The Bi_Ge–H_i center in diamond-cubic germanium (#227) (at the measured lattice, charge 0, atom: Bi with 4 Ge at 2.69 to 3.02 Å, part of the defect) was studied in PBEsol ΔSCF on r2SCAN geometries (remark: such values missed their lab check, which had only other elements; one k-point can split like atoms by about 0.3 eV; the frozen core may make Bi's shifts too large), where its ΔE_B(Bi 4f) relative to Bi_Ge (q = +1) equals -0.60 eV.